Calculated properties

Within DFT (LDA), an arsenic-on-phosphorus substitution (As_P) (4-fold site) in Cu4GeP3Sr2 (P-4m2, #115) (1 out of 12) is found to have a density of states within about 0.4 eV of the Fermi level of 0.299 states/eV per atom. Within hybrid DFT (HSE06), a manganese-on-iron substitution (Mn_Fe) in FeB (iron monoboride) (Cmcm, #63) (1 out of 12) is found to have a density of states within about 0.4 eV of the Fermi level of 0.277 states/eV per atom, a spin polarisation near the Fermi level of -12.26 %, a net spin moment of the cell of 31.48 μB and a largest spin moment on one atom of 3.057 μB. Within DFT (PBEsol), Cl6Mn2Pb (P-31m, #162) is found to have a net moment of 1.11 μB/atom. Within DFT (r2SCAN), a (001) surface slab of AlPd8 (approximately 8 Å thick) is found to have a work function of 4.96 eV. A tin-on-antimony substitution (Sn_Sb) in As3Ga2In2Sb (Fmm2, #42) (1 out of 4) was studied in hybrid DFT (HSE06), where its substitution energy equals 1.31 eV. Within DFT (LDA), Bi2CaO4 (C2/m, #12) is found to have a theoretical band gap of 1.62 eV. CoNiSi2 (001) (P21, #4) (4.4 Å thick layer) was studied in DFT (PBEsol), where its work function equals 4.81 eV. Within DFT (r2SCAN), Ag2SnZn2 (P4/mbm, #127) is found to have a density of states within about 0.2 eV of the Fermi level of 0.298 states/eV per atom. Within DFT (r2SCAN), Co2Fe3Ni (11-20) (P3m1, #156) (3.7 Å thick layer) (remark: not the ground state) is found to have a work function of 3.93 eV. Within rVV10, a free-standing 2D crystal of TiS2 (titanium disulfide) (C2/m, #12) (1-layer slab) is found to have a cleavage energy of 0.40 J/m2. Po3SSr4 (Pm-3m, #221) was studied in DFT (PBEsol), where its mean electron mass equals 0.33 m_e. AgPdS4 (010) (P2/c, #13) (11.6 Å thick layer) was studied in N12 (remark: doubtful: it includes the strain energy of another functional's geometry), where its surface energy equals 0.08 J/m2. Within PET-OMat-S (machine-learned potential), the (101) surface of Hf4NiAl (P4/mcc) (4.1 Å film) is found to have a surface energy of 1.76 J/m2. CaHf4Zn5 (P4/mmm, #123) was studied in DFT (r2SCAN), where its volume equals 18.7 Å³/atom. The (11-20) surface of BaLaPd2Ga2 (P-3m1) (9.0 Å film) was studied in DFT (PBEsol), where its work function equals 3.04 eV. CrRbSe2 (11-20) (R3m, #160) (7.6 Å thick layer) was studied in hybrid DFT (HSE06), where its ionization energy equals 4.00 eV.